Q: What does r2SCAN give for Al6 Co1 Cu2 Ir5 [Pm] (remark: doubtful)?
A: The enthalpy of mixing ΔH_mix from the R3m end members Co3CuAl3 and Ir3CuAl3 is -2.996 meV/atom.